Simulation summary

* monoclinic K3Nd2AcTe6 (C2/m): r2SCAN+rVV10 electron density-of-states effective mass 1.2 mₑ, N_C (300 K) 3.2e+19 cm⁻³, energy offset of the second conduction band from the first 0.26 eV, hole effective mass m_p* 0.67 mₑ, hole DOS effective mass 1.1 mₑ, valence band effective density of states N_v at 300 K 3.1e+19 cm⁻³
* monoclinic ordered KSr0.5Ca0.5F3 (P21/c): r2SCAN electron density-of-states effective mass 0.56 mₑ, N_C (300 K) 1.1e+19 cm⁻³, energy offset of the second conduction band from the first 1.73 eV, hole effective mass m_p* 28 mₑ, hole DOS effective mass 36 mₑ, valence band effective density of states N_v at 300 K 5.5e+21 cm⁻³
* Ca4PCl5 (C2/m): r2SCAN+rVV10 electron density-of-states effective mass 0.97 mₑ, N_C (300 K) 2.4e+19 cm⁻³, energy offset of the second conduction band from the first 0.95 eV, hole effective mass m_p* 1.0 mₑ, hole DOS effective mass 2.4 mₑ, valence band effective density of states N_v at 300 K 9.3e+19 cm⁻³
* triclinic Ca10(AsO4)6(CO3) (P1): r2SCAN electron density-of-states effective mass 0.51 mₑ, N_C (300 K) 9.1e+18 cm⁻³, energy offset of the second conduction band from the first 1.37 eV, hole DOS effective mass 18 mₑ, valence band effective density of states N_v at 300 K 1.9e+21 cm⁻³, energy separation between the two highest valence bands 0.39 eV
* orthorhombic CsNpWO6 (Imma): r2SCAN electron density-of-states effective mass 1.8 mₑ, N_C (300 K) 6.1e+19 cm⁻³, energy offset of the next same-spin conduction band 0.01 eV, exchange splitting between the conduction band minima of the two spin channels 0.40 eV, hole effective mass m_p* 2.1 mₑ, hole DOS effective mass 1.2 mₑ
* orthorhombic RbCeMnS3 (Cmcm): r2SCAN+rVV10 electron density-of-states effective mass 6.0 mₑ, N_C (300 K) 3.7e+20 cm⁻³, energy offset of the next same-spin conduction band 0.07 eV, hole DOS effective mass 25 mₑ, valence band effective density of states N_v at 300 K 3.2e+21 cm⁻³, energy offset ΔE to the next same-spin valence band 0.00 eV
* triclinic C12H22Cl2MgN10O6 (P-1): r2SCAN+rVV10 electron density-of-states effective mass 7.8 mₑ, N_C (300 K) 5.5e+20 cm⁻³, energy offset of the second conduction band from the first 0.04 eV, hole effective mass m_p* 4.2 mₑ, hole DOS effective mass 6.7 mₑ, valence band effective density of states N_v at 300 K 4.4e+20 cm⁻³
* hexagonal KCrO2 (P63/mmc): r2SCAN+U electron density-of-states effective mass 5.7 mₑ, N_C (300 K) 3.4e+20 cm⁻³, energy offset of the next same-spin conduction band 0.00 eV, hole effective mass m_p* 5.4 mₑ, hole DOS effective mass 10 mₑ, valence band effective density of states N_v at 300 K 8.2e+20 cm⁻³
* X2-Er2SiO5: r2SCAN electron density-of-states effective mass 0.51 mₑ, N_C (300 K) 9.1e+18 cm⁻³, energy offset of the second conduction band from the first 0.66 eV, hole effective mass m_p* 3.7 mₑ, hole DOS effective mass 7.3 mₑ, valence band effective density of states N_v at 300 K 5e+20 cm⁻³
* monoclinic Lu2SiO5 (P21/c): r2SCAN electron density-of-states effective mass 0.48 mₑ, N_C (300 K) 8.4e+18 cm⁻³, energy offset of the second conduction band from the first 0.76 eV, hole effective mass m_p* 3.4 mₑ, hole DOS effective mass 7.9 mₑ, valence band effective density of states N_v at 300 K 5.6e+20 cm⁻³
* orthorhombic Sr2Cu2GaAlO7 (Ima2): r2SCAN electron density-of-states effective mass 8.9 mₑ, N_C (300 K) 6.7e+20 cm⁻³, energy offset of the next same-spin conduction band 0.00 eV, hole effective mass m_p* 4.2 mₑ, hole DOS effective mass 6.0 mₑ, valence band effective density of states N_v at 300 K 3.7e+20 cm⁻³
* cubic Rb3P6N11 (P4132): r2SCAN electron density-of-states effective mass 0.63 mₑ, N_C (300 K) 1.2e+19 cm⁻³, energy offset of the second conduction band from the first 0.46 eV, hole effective mass m_p* 2.1 mₑ, hole DOS effective mass 1.8 mₑ, valence band effective density of states N_v at 300 K 6.1e+19 cm⁻³
* triclinic C7H13CoN12 (P-1): r2SCAN+rVV10 electron density-of-states effective mass 14 mₑ, N_C (300 K) 1.4e+21 cm⁻³, energy offset of the second conduction band from the first 0.01 eV, hole effective mass m_p* 34 mₑ, hole DOS effective mass 12 mₑ, valence band effective density of states N_v at 300 K 1.1e+21 cm⁻³
* tetragonal Ac2TcO5 (I4/m): r2SCAN electron density-of-states effective mass 6.7 mₑ, N_C (300 K) 4.4e+20 cm⁻³, energy offset of the second conduction band from the first 0.41 eV, hole effective mass m_p* 4.7 mₑ, hole DOS effective mass 14 mₑ, valence band effective density of states N_v at 300 K 1.3e+21 cm⁻³
* Mg6FeVO8 (Cmmm): r2SCAN+U electron density-of-states effective mass 4.3 mₑ, N_C (300 K) 2.2e+20 cm⁻³, energy offset of the next same-spin conduction band 0.03 eV, hole effective mass m_p* 4.0 mₑ, hole DOS effective mass 5.5 mₑ, valence band effective density of states N_v at 300 K 3.3e+20 cm⁻³
* triclinic UBr4Cl (P-1): r2SCAN+rVV10 electron density-of-states effective mass 21 mₑ, N_C (300 K) 2.4e+21 cm⁻³, energy offset of the next same-spin conduction band 0.00 eV, hole DOS effective mass 26 mₑ, valence band effective density of states N_v at 300 K 3.4e+21 cm⁻³, energy offset ΔE to the next same-spin valence band 0.00 eV
* orthorhombic CsAgCu2Cl4 (I222): r2SCAN+rVV10 electron density-of-states effective mass 0.60 mₑ, N_C (300 K) 1.2e+19 cm⁻³, energy offset of the second conduction band from the first 1.25 eV, hole effective mass m_p* 2.1 mₑ, hole DOS effective mass 2.1 mₑ, valence band effective density of states N_v at 300 K 7.5e+19 cm⁻³
* orthorhombic CaMnSiO4 (Pnma): r2SCAN+U electron density-of-states effective mass 0.48 mₑ, N_C (300 K) 8.3e+18 cm⁻³, energy offset of the next same-spin conduction band 1.02 eV, hole effective mass m_p* 15 mₑ, hole DOS effective mass 16 mₑ, valence band effective density of states N_v at 300 K 1.7e+21 cm⁻³
* triclinic LiZnBO3 (P-1): r2SCAN electron density-of-states effective mass 0.50 mₑ, N_C (300 K) 8.9e+18 cm⁻³, energy offset of the second conduction band from the first 2.37 eV, hole effective mass m_p* 3.0 mₑ, hole DOS effective mass 8.6 mₑ, valence band effective density of states N_v at 300 K 6.4e+20 cm⁻³
* monoclinic Tl4CeTe4 (C2/m): r2SCAN+rVV10 electron density-of-states effective mass 31 mₑ, N_C (300 K) 4.4e+21 cm⁻³, energy offset of the second conduction band from the first 0.00 eV, hole effective mass m_p* 0.84 mₑ, hole DOS effective mass 1.8 mₑ, valence band effective density of states N_v at 300 K 6.3e+19 cm⁻³
* monoclinic Mn2PtBr8 (C2/m): r2SCAN+U+rVV10 electron density-of-states effective mass 9.5 mₑ, N_C (300 K) 7.3e+20 cm⁻³, energy offset of the next same-spin conduction band 0.00 eV, hole effective mass m_p* 4.1 mₑ, hole DOS effective mass 6.1 mₑ, valence band effective density of states N_v at 300 K 3.7e+20 cm⁻³
* trigonal Ba2Mg12Ge7 (P-3): r2SCAN electron density-of-states effective mass 1.7 mₑ, N_C (300 K) 5.3e+19 cm⁻³, energy offset of the second conduction band from the first 0.21 eV, hole effective mass m_p* 0.45 mₑ, hole DOS effective mass 0.56 mₑ, valence band effective density of states N_v at 300 K 1.1e+19 cm⁻³
* trigonal Ba3MnTa2O9 (P-3m1): r2SCAN+U electron density-of-states effective mass 1.1 mₑ, N_C (300 K) 2.9e+19 cm⁻³, energy offset of the next same-spin conduction band 0.09 eV, hole effective mass m_p* 2.1 mₑ, hole DOS effective mass 6.8 mₑ, valence band effective density of states N_v at 300 K 4.4e+20 cm⁻³
* monoclinic Na2Au2P2S6 (C2): r2SCAN electron density-of-states effective mass 0.91 mₑ, N_C (300 K) 2.2e+19 cm⁻³, energy offset of the second conduction band from the first 0.72 eV, hole effective mass m_p* 1.1 mₑ, hole DOS effective mass 2.9 mₑ, valence band effective density of states N_v at 300 K 1.3e+20 cm⁻³
* hexagonal BaAl(BO3)F2 (P-62c): r2SCAN electron density-of-states effective mass 0.46 mₑ, N_C (300 K) 7.9e+18 cm⁻³, energy offset of the second conduction band from the first 1.07 eV, hole effective mass m_p* 5.4 mₑ, hole DOS effective mass 18 mₑ, valence band effective density of states N_v at 300 K 2e+21 cm⁻³
* monoclinic C16H9NO6 (Pc): r2SCAN+rVV10 electron density-of-states effective mass 4.5 mₑ, N_C (300 K) 2.4e+20 cm⁻³, energy offset of the second conduction band from the first 0.00 eV, hole effective mass m_p* 4.1 mₑ, hole DOS effective mass 3.7 mₑ, valence band effective density of states N_v at 300 K 1.8e+20 cm⁻³
* trigonal TlHgRhF6 (P312): r2SCAN electron density-of-states effective mass 3.8 mₑ, N_C (300 K) 1.8e+20 cm⁻³, energy offset of the second conduction band from the first 0.67 eV, hole effective mass m_p* 4.1 mₑ, hole DOS effective mass 5.5 mₑ, valence band effective density of states N_v at 300 K 3.2e+20 cm⁻³
* triclinic KGd(SO4)2 (P-1): r2SCAN electron density-of-states effective mass 46 mₑ, N_C (300 K) 7.8e+21 cm⁻³, energy offset of the next same-spin conduction band 0.00 eV, exchange splitting between the conduction band minima of the two spin channels 1.61 eV, hole effective mass m_p* 8.1 mₑ, hole DOS effective mass 9.3 mₑ
* monoclinic K2(BF4)F2 (Cm): r2SCAN electron density-of-states effective mass 31 mₑ, N_C (300 K) 4.4e+21 cm⁻³, hole effective mass m_p* 36 mₑ, hole DOS effective mass 19 mₑ, valence band effective density of states N_v at 300 K 2e+21 cm⁻³, energy offset ΔE to the next same-spin valence band 0.01 eV
* rhombohedral KRhF6 (R-3m): r2SCAN electron density-of-states effective mass 17 mₑ, N_C (300 K) 1.7e+21 cm⁻³, energy offset of the next same-spin conduction band 0.00 eV, hole DOS effective mass 29 mₑ, valence band effective density of states N_v at 300 K 3.9e+21 cm⁻³, energy offset ΔE to the next same-spin valence band 0.52 eV
* tetragonal PtAlTaO6 (P42nm): r2SCAN electron density-of-states effective mass 0.59 mₑ, N_C (300 K) 1.1e+19 cm⁻³, energy offset of the second conduction band from the first 0.64 eV, hole effective mass m_p* 2.9 mₑ, hole DOS effective mass 6.8 mₑ, valence band effective density of states N_v at 300 K 4.5e+20 cm⁻³
* tetragonal Ca4AsNSe (I4mm): r2SCAN electron density-of-states effective mass 0.47 mₑ, N_C (300 K) 8e+18 cm⁻³, energy offset of the second conduction band from the first 0.57 eV, hole effective mass m_p* 0.67 mₑ, hole DOS effective mass 1.0 mₑ, valence band effective density of states N_v at 300 K 2.7e+19 cm⁻³